DFT (r2SCAN) predicts that GaAlNP(112̄0) surface (P3m1) (3.5 Å thick film) has an ionisation energy of 5.79 eV. DFT (PBE) predicts that RhNiAl₂(110) surface (P4/mmm) (8.4 Å thick film) has an electron work function of 4.76 eV. DFT (LDA) gives B2 CoAl(110) surface (Pm3̄m) (11.9 Å thick film) a surface energy per unit area of 2.52 J/m2. MACE-MPA-0 (machine-learned potential) predicts that a neutral native gallium interstitial in Ga₂Al₅ (R3̄m) (supercell of 28 atoms, under gallium-rich conditions) has a defect formation enthalpy ΔHf of 1.64 eV. DFT (PBEsol) gives the (11-20) surface of rhombohedral LaGaO3 (R-3c) (8.3 Å film) a surface energy per unit area of 1.08 J/m2. DFT (PBE) predicts that the (110) surface of rock-salt NaBr (Fm-3m) (6.4 Å film) has a mean nearest-neighbour (NN) spacing of 2.953 Å, a geometric slab thickness excluding atomic radii of 4.255 Å and a shortest interatomic distance of 2.893 Å. RPBE predicts that FeTi₂S₄(110) surface (C2/m) (9.5 Å thick film) (remark: doubtful: it includes the strain energy of another functional's geometry) has a surface energy per unit area of 0.63 J/m2. DFT (LDA) gives face-centered cubic Ru(001) surface (9.4 Å thick film) an electron work function of 4.95 eV. In the lab, Ru (P63/mmc) shows a work function of 5.44 eV (single crystal, (001) face). DFT (PBE) gives Co₂HfSi₂(100) surface (I4/mmm) (3.7 Å thick film) an electron work function of 4.67 eV. PBEsol+D3(BJ) gives indium-site cadmium in InGaAlAs₃ (Pmm2) (1 out of 4) (remark: doubtful) a total spin moment per cell of 0.101 Bohr magnetons and a largest atomic spin magnetic moment of 0.018 Bohr magnetons. DFT (PBEsol) predicts that InBi(110) surface (F4̄3m) (11.8 Å thick film) has an average DOS within approximately ±0.2 eV of the Fermi level of 0.040 states/eV per atom. DFT (PBEsol) gives WMoN₂ (P3m1) an average DOS within approximately ±0.4 eV of the Fermi level of 0.397 states/eV per atom. DFT (r2SCAN) predicts that a neutral native hydrogen interstitial in CsRb₃H₄ (Pm3̄m) (supercell of 32 atoms) has a computed largest Eg near the Fermi energy of 1.876 eV and a computed electronic gap between occupied and empty levels of 0.427 eV. DFT (LDA) predicts that Ag₂GeS₃(100) surface (Cmc2₁) (5.8 Å thick film) (remark: doubtful: it includes the strain energy of another functional's geometry) has a surface energy per unit area of 0.34 J/m2. DFT (LDA) gives nickel-site copper in CoNiAl₂ (P2/m) (25% Cu-doped) an average DOS within approximately ±0.4 eV of the Fermi level of 0.769 states/eV per atom, a spin polarisation in the vicinity of the Fermi level of -13.69 %, a total spin moment per cell of 1.119 Bohr magnetons and a largest atomic spin magnetic moment of 0.260 Bohr magnetons. PBE+D4 predicts that the (11-20) surface of BAlN2 (P3m1) (4.3 Å film) has a surface energy per unit area of 1.79 J/m2. DFT (LDA) predicts that a sheet of W2MoS5Se (Cm) (1 layer) (remark: doubtful) has an electron affinity (EA) of 4.31 eV. DFT (LDA) predicts that KMg₃ZnAsO₃ (Amm2) (remark: doubtful: it includes the strain energy of another functional's geometry) has a ΔH_mix relative to KZn₄AsO₃ (P6̄m2) and KMg₄AsO₃ (P6̄m2) of -23.63 meV/atom. DFT (PBE) predicts that a (100) slab of CsNa₂BO₃ (slab thickness of about 9 Å) has an electron affinity (EA) of 2.31 eV. PBE0 predicts that the neutral zirconium vacancy in ZrO₂ (P4₂/nmc) (supercell of 24 atoms) (remark: doubtful) has a computed largest Eg near the Fermi energy of 2.868 eV. As measured, undoped ZrO2 (tetragonal, P42/nmc) has a band gap of 5.8 eV. r2SCAN+rVV10 gives Zr (Fm3̄m) a computed band-gap energy of 0.00 eV. As measured, Zr (phase not stated) has a band gap of 0 eV (a metal, no gap). hybrid DFT (HSE06) predicts that Cs₂Li₂SiO₄ (P1̄) has a computed band-gap energy of 5.30 eV. Stillinger-Weber (force field) predicts that Zn₃CdSSeTe₂ (Pmm2) has an incompressibility of 68 GPa. DFT (PBEsol) gives scandium-site lead in YSc₂N₃ (I4/mmm) (1 out of 10) a unit cell dimension a of 3.297 Å, a unit-cell edge length c of 13.91 Å, an average of the 6 shortest interatomic distances from the doping site of 2.473 Å and an atomic volume change ΔΩ/Ω0 of 2.342 %. DFT (PBEsol) predicts that nickel-site gallium in ZnNi₃O₄ (R3̄m) (1 out of 12) has a ΔE_sub of -1.48 eV. DFT (r2SCAN) gives germanium-site aluminum (next to 4 Ge) in Ge₃Si (R3m) (1 out of 21) (remark: doubtful) a ΔE_sub of 0.42 eV. DFT (PBE) predicts that zirconium-site scandium (site 2 of 4) in Zr₄PtPd₃Si₄ (Pm) (1 out of 8) has a unit cell dimension a of 6.649 Å, a lattice parameter b of 3.919 Å, a unit-cell edge length c of 7.640 Å, an average of the 15 shortest interatomic distances from the doping site of 3.076 Å and an atomic volume change ΔΩ/Ω0 of 0.032 %. DFT (PBEsol) gives WZ InP(101̄0) surface (14.4 Å thick film) an ionisation energy of 5.14 eV. In the lab, InP (phase not stated) shows an ionisation energy of 5.69 eV (photothreshold). WC gives Ni₂AuBi (Fm3̄m) an average DOS within approximately ±0.2 eV of the Fermi level of 0.538 states/eV per atom and a mean magnitude of the group velocity on the Fermi surface of 5.309 10⁵ m/s. DFT (PBEsol) predicts that PbSb2O6-type CaSb₂O₆(112̄0) surface (7.9 Å thick film) has an electron affinity (EA) of 5.44 eV. PET-MAD-S 1.6 (machine-learned potential) gives germanium-site antimony (site 1 of 2) in Si₃CGe₂ (P3m1) (1 out of 8) a ΔE_sub of 1.30 eV. DFT (PBEsol) gives a neutral cadmium-on-tellurium antisite (site 2 of 2) in Cd₂SeTe (R3m) (32-atom host supercell, chemical potentials taken from the elemental phases) (remark: doubtful: it includes the strain energy of another functional's geometry) a defect formation enthalpy ΔHf of 2.66 eV.